r2SCAN meta-GGA run on Nb4SiBi2, (100) thin film, about 10 Å thick (on the ordered crystal's own axes), with V for the outermost Nb (remark: doubtful) finished: work function φ = 4.57 eV